Crystal & Symmetry & System & Functional & Remark & Computed smallest valence-to-conduction band gap at the same k-point [eV] & observed \\
\hline
WMoSe2Te2 & Pmn21 & sheet, 1 layer & r2SCAN+rVV10 & doubtful: the gap is so narrow that the bands may be crossed or inverted & 0.050 & - \\
Sn₂S₃Se & Cm & - & PBE+D3(BJ) & - & 1.185 & - \\
chalcopyrite AgGaS2 & I-42d & (110) surface, 8.2 Å film & HSE06+D3(BJ)-ATM & - & 2.782 & bulk AgGaS2 (I-42d): band gap 2.73 eV (direct) \\
(101̄0) alpha-NaS surface & P6̄2m & slab thickness = 4.4 Å & DFT (PBEsol) & - & 1.530 & - \\
BiSbTe₃ & P2/m & - & PBE+D3(BJ) & doubtful: the gap is so narrow that the bands may be crossed or inverted & 0.059 & - \\
(001) Ge surface & - & slab thickness 5.8 Å, H-passivated & hybrid DFT (HSE06) & - & 2.650 & - \\
(112̄0) MgZn₃S₂Se₂ surface & P3m1 & slab thickness = 8.0 Å & PBEsol+D3(BJ) & - & 2.529 & - \\
LiBiCl4 & C2/m & - & PBE0@PBE & - & 4.754 & - \\
AlPO₄ & P2₁ & - & DFT (LDA) & - & 5.364 & - \\
I-Cu₂WS₄ & I4̄2m & - & r2SCAN+rVV10 & - & 1.953 & - \\
MgS & - & (001) film, about 10 Å thick & HSE06@PBE & - & 4.264 & - \\
(101̄0) wurtzite SiC surface & - & slab thickness 8.0 Å, H-passivated & HSE06@PBE & - & 4.220 & bulk SiC (3C, F-43m): smallest direct gap 6.0 eV (298 K) \\
Cd₃SSeTe & Cm & - & DFT (LDA) & - & 0.166 & - \\
(112̄0) Li₂BiNbO₆ surface & R3̄ & slab thickness = 5.1 Å & HSE06@PBE & - & 2.819 & - \\
In2Ga3N2As3 & Imm2 & (100) surface, 7.8 Å film & DFT (PBE) & doubtful: the gap is so narrow that the bands may be crossed or inverted & 0.102 & - \\
(100) NaTaO₃ surface & Cmcm & slab thickness = 3.6 Å & DFT (PBEsol) & - & 3.063 & bulk NaTaO3 (orthorhombic perovskite, Pnma): band gap 4.0 eV \\